First-principles data

formula; symmetry; method; remark; net magnetization [μB/atom]
NiCs3GeO5; Cm, no. 8; r2SCAN+U; the magnetic order is undecided; 0.10
Mn2Na2P3O9N; P213, no. 198; r2SCAN+rVV10; the magnetic order is undecided; 0.00
Ag3CsO2; P-3m1, no. 164; r²SCAN; -; 0.00
KCuFe2S4; Pc; r²SCAN; -; 0.00
Mn4ZrAs2; P42/mnm, no. 136; r²SCAN; -; 0.00
GaRhMoNb5; Pmm2, no. 25; GGA-PBE; -; 0.00
YLi2BO4; I-42m, no. 121; r²SCAN; -; 0.00
lithium tetrafluoroborate; P4/n, no. 85; r2SCAN+rVV10; -; 0.00
InY3N4; Pm-3m, no. 221; r²SCAN; -; 0.00
CsCdSbTe2S; Cmc21; r2SCAN+rVV10; -; 0.00
LaCu5Ge3; Cmcm; r²SCAN; -; 0.00
Au3RbO2; P-3m1, no. 164; GGA-PBE; -; 0.00
Au3TlS2; P-3m1, no. 164; r²SCAN; -; 0.00
Zn6FeCe2; Fm-3m, no. 225; r²SCAN; -; 0.00
zinc titanium nitride; P3m1, no. 156; r²SCAN; -; 0.00
BaAl2Po4; P4/nbm; r2SCAN+rVV10; -; 0.00